Simulation summary

crystal, symmetry, case, method, result
indium niobate, "C2/m, #12", -, MS-PBEl, computed E_gap 3.83 eV
KRhSe2, "R3m, #160", +1.5% equibiaxial strain in (0001), hybrid DFT (HSE06), computed E_gap 1.68 eV
TiGe3C4, "R3m, #160", -, PET-OMat-S (machine-learned potential), lowest zone-centre optic mode frequency (negative when imaginary) 96.61 cm⁻¹
InAl2NAs2, "I-4m2, #119", +2% equibiaxial strain in (001), DFT-PBEsol, computed E_gap 0.00 eV